DFT-r2SCAN predicts that Sr2AgAu6Ga in C2/m, monoclinic has an average volume of strontium atoms by Bader partitioning of 20.2 Å3, an average volume of silver atoms by Bader partitioning of 21.3 Å3, an average volume of gold atoms by Bader partitioning of 26.6 Å3 and an average volume of gallium atoms by Bader partitioning of 15.1 Å3.
DFT-r2SCAN gives Li3Mg2IrO6 in C2/m, monoclinic an average volume of lithium atoms by Bader partitioning of 3.0 Å3, an average volume of magnesium atoms by Bader partitioning of 4.4 Å3, an average volume of iridium atoms by Bader partitioning of 11.2 Å3 and an average volume of oxygen atoms by Bader partitioning of 13.5 Å3.
r2SCAN+rVV10 gives Cs2CaAg2(SCN)6·2H2O in P21/c, monoclinic an average volume of cesium atoms by Bader partitioning of 38.1 Å3, an average volume of silver atoms by Bader partitioning of 22.1 Å3, an average volume of calcium atoms by Bader partitioning of 12.3 Å3, an average volume of carbon atoms by Bader partitioning of 11.4 Å3, an average volume of oxygen atoms by Bader partitioning of 19.9 Å3 and an average volume of nitrogen atoms by Bader partitioning of 21.7 Å3.
DFT-r2SCAN predicts that Mg2GaGe in P21/m has an average volume of magnesium atoms by Bader partitioning of 7.0 Å3, an average volume of gallium atoms by Bader partitioning of 30.7 Å3 and an average volume of germanium atoms by Bader partitioning of 34.2 Å3.
DFT-r2SCAN gives Ti3Ni2Pd2As4 in Pm an average volume of titanium atoms by Bader partitioning of 10.3 Å3, an average volume of nickel atoms by Bader partitioning of 12.8 Å3, an average volume of palladium atoms by Bader partitioning of 17.4 Å3 and an average volume of arsenic atoms by Bader partitioning of 19.9 Å3.
DFT-r2SCAN predicts that TiMo2B2 in P4/mbm has an average volume of titanium atoms by Bader partitioning of 8.8 Å3, an average volume of molybdenum atoms by Bader partitioning of 14.1 Å3 and an average volume of boron atoms by Bader partitioning of 9.6 Å3.
r2SCAN+rVV10 predicts that CsMnSe2 in C2/c, monoclinic has an average volume of cesium atoms by Bader partitioning of 38.5 Å3, an average volume of manganese atoms by Bader partitioning of 13.3 Å3 and an average volume of selenium atoms by Bader partitioning of 38.4 Å3.
DFT-r2SCAN gives HfZrFeRu in F-43m, cubic an average volume of hafnium atoms by Bader partitioning of 13.8 Å3, an average volume of zirconium atoms by Bader partitioning of 13.3 Å3, an average volume of iron atoms by Bader partitioning of 16.6 Å3 and an average volume of ruthenium atoms by Bader partitioning of 22.4 Å3.
r2SCAN+rVV10 predicts that In3SnBi4 in C2/m, monoclinic has an average volume of indium atoms by Bader partitioning of 26.2 Å3, an average volume of tin atoms by Bader partitioning of 29.7 Å3 and an average volume of bismuth atoms by Bader partitioning of 33.1 Å3.
DFT-r2SCAN gives RbSeO2F in P21/m, monoclinic an average volume of rubidium atoms by Bader partitioning of 26.8 Å3, an average volume of selenium atoms by Bader partitioning of 16.3 Å3, an average volume of oxygen atoms by Bader partitioning of 18.9 Å3 and an average volume of fluorine atoms by Bader partitioning of 17.2 Å3.
DFT-r2SCAN gives Mg2Pd2Sn in P4/mbm, tetragonal an average volume of magnesium atoms by Bader partitioning of 5.8 Å3, an average volume of palladium atoms by Bader partitioning of 26.1 Å3 and an average volume of tin atoms by Bader partitioning of 25.5 Å3.
DFT-r2SCAN gives CaLaGe in P-62m an average volume of calcium atoms by Bader partitioning of 15.7 Å3, an average volume of lanthanum atoms by Bader partitioning of 29.7 Å3 and an average volume of germanium atoms by Bader partitioning of 42.0 Å3.
r2SCAN+rVV10 gives Al2Se3 in Imm2, orthorhombic an average volume of aluminum atoms by Bader partitioning of 6.3 Å3 and an average volume of selenium atoms by Bader partitioning of 37.1 Å3.
r2SCAN+rVV10 predicts that Rb4Pd3Br10 in I4/mmm, tetragonal has an average volume of rubidium atoms by Bader partitioning of 28.1 Å3, an average volume of palladium atoms by Bader partitioning of 16.2 Å3 and an average volume of bromine atoms by Bader partitioning of 33.9 Å3.
r2SCAN+rVV10 gives SbBO3 in C2/c an average volume of antimony atoms by Bader partitioning of 19.8 Å3, an average volume of boron atoms by Bader partitioning of 1.6 Å3 and an average volume of oxygen atoms by Bader partitioning of 15.6 Å3.
r2SCAN+rVV10 predicts that RbBeCl3 in Cmc21, orthorhombic has an average volume of rubidium atoms by Bader partitioning of 28.1 Å3, an average volume of beryllium atoms by Bader partitioning of 1.8 Å3 and an average volume of chlorine atoms by Bader partitioning of 31.9 Å3.
r2SCAN+rVV10 predicts that Th2Ga2Te in R-3m, rhombohedral has an average volume of thorium atoms by Bader partitioning of 25.8 Å3, an average volume of gallium atoms by Bader partitioning of 20.5 Å3 and an average volume of tellurium atoms by Bader partitioning of 36.8 Å3.
r2SCAN+rVV10 predicts that PaICl6 in P-1 has an average volume of protactinium atoms by Bader partitioning of 17.9 Å3, an average volume of iodine atoms by Bader partitioning of 41.9 Å3 and an average volume of chlorine atoms by Bader partitioning of 31.8 Å3.
DFT-r2SCAN gives Y5Mg4Cu in P4/mmm, tetragonal an average volume of yttrium atoms by Bader partitioning of 22.3 Å3, an average volume of magnesium atoms by Bader partitioning of 30.0 Å3 and an average volume of copper atoms by Bader partitioning of 30.3 Å3.
DFT-r2SCAN gives Sr2CuNSe in P4/mmm, tetragonal an average volume of strontium atoms by Bader partitioning of 18.4 Å3, an average volume of copper atoms by Bader partitioning of 18.0 Å3, an average volume of nitrogen atoms by Bader partitioning of 15.7 Å3 and an average volume of selenium atoms by Bader partitioning of 35.3 Å3.
r2SCAN+rVV10 predicts that C7H14Ag2N4S2 in P-1, triclinic has an average volume of silver atoms by Bader partitioning of 21.7 Å3, an average volume of carbon atoms by Bader partitioning of 8.7 Å3, an average volume of nitrogen atoms by Bader partitioning of 15.8 Å3, an average volume of hydrogen atoms by Bader partitioning of 5.8 Å3 and an average volume of sulfur atoms by Bader partitioning of 26.0 Å3.
r2SCAN+U gives MgV4Sb2(PO4)6 in C2 an average volume of magnesium atoms by Bader partitioning of 5.1 Å3, an average volume of vanadium atoms by Bader partitioning of 9.4 Å3, an average volume of antimony atoms by Bader partitioning of 19.6 Å3, an average volume of phosphorus atoms by Bader partitioning of 2.9 Å3 and an average volume of oxygen atoms by Bader partitioning of 15.6 Å3.
DFT-r2SCAN gives Sr2PdZn7 in P-4m2 an average volume of strontium atoms by Bader partitioning of 19.2 Å3, an average volume of palladium atoms by Bader partitioning of 23.5 Å3 and an average volume of zinc atoms by Bader partitioning of 19.6 Å3.
DFT-r2SCAN gives BaCu4As3 in P4/mmm, tetragonal an average volume of barium atoms by Bader partitioning of 26.1 Å3, an average volume of copper atoms by Bader partitioning of 13.7 Å3 and an average volume of arsenic atoms by Bader partitioning of 23.3 Å3.